compound, symmetry, theory, remark, magnetic moment per atom [μ_B/atom]
monoclinic Y3Ta9O26F, "P21/m, monoclinic", r2SCANh, the magnetic order is undecided, 0.03
monoclinic Ti2SnO6, "C2/m, monoclinic", HSE06, -, 0.00
orthorhombic K2CuNiO4, "Pmn21, orthorhombic", r2SCAN+U, -, 0.00
monoclinic Pd4Ga3Sn, "P21, monoclinic", r2SCAN, -, 0.00
triclinic Na2InGaGe4N8, "P1, triclinic", r2SCAN+rVV10, -, 0.00
orthorhombic ThCo2AsN, "Cmcm, orthorhombic", r2SCAN, -, 0.00
cubic TcIn26P26Se, "F-43m, cubic", r2SCAN+rVV10, -, 0.02
hexagonal OsB, -, r2SCAN, -, 0.00